First-principles data

Q: What does DFT-r2SCAN give for monoclinic Tl₂Al₂SeS₃ (C2/m)?
A: The electron effective mass is 0.90 electron masses.

Q: What does PET-OMAD-S (machine-learned potential) give for tetragonal MgAg₂SnSe₄ (I4̄2m) (-1.5% biaxial strain in the (110) plane)?
A: The energy relative to the unstrained cell is 2.482 meV/atom and the mean in-plane stress, positive in tension is -1.026 GPa.

Task: estimate the DFT-PBEsol result for tetragonal ScPd₂Ni (P4/mmm) (spins ferromagnetic).
Answer: density of states within about 0.4 eV of the Fermi level 0.938 states/eV per atom, spin polarisation near the Fermi level -12.05 % and largest spin moment on one atom 0.171 μB

Q: What does DFT-PBEsol give for SrCoNi3O8 (R-3m)?
A: The transverse speed of sound in a polycrystal is 2.966 km/s and the elastic Debye temperature is 430.2 K.

Q: What does HSE12 give for tetragonal carbon ditelluride (P4₂/mnm) (remark: doubtful)?
A: The electron effective mass is 0.72 electron masses.

Task: estimate the DFT-r2SCAN result for orthorhombic Zr₂Ru₃PdSi₂Ge (Amm2).
Answer: computed band gap 0.00 eV

Q: What does BEEF-vdW give for rhombohedral Sc₂MnTiO₆ (R3)?
A: The magnetic moment is 0.50 μB per atom.

Q: What does DFT-PBEsol give for tetragonal Sr₃TiSnO₇ (I4mm)?
A: The volume is 13.4 Å³ per atom.

Q: What does PBEsol+U+SOC give for half-Heusler TbPtBi?
A: The computed band gap is 0.00 eV.

Q: What does PET-OMAD-S (machine-learned potential) give for trigonal Cs₃Rb₃Bi₂ (P3m1)?
A: The bulk modulus is 9 GPa.

Q: What does DFT-HSE06 give for TaMnSe5 (P21/m) (+1.5% uniaxial strain along [010], other dimensions held) (remark: not the ground state)?
A: The computed band gap is 0.00 eV.

Q: What does HSEsol give for LiZrPdAl (F-43m)?
A: The computed band gap is 1.09 eV.